First-principles data

Formula, Space group, Method, Density of states within about 0.2 eV of the Fermi level [states/eV per atom]
TaZr4C5, #139, PBEsol, 0.203